Computed values

Q: What does r²SCAN+U give for Co3Mn2O8 (Imm2)?
A: The shear elastic modulus is 76 GPa and the Young's modulus is 196 GPa.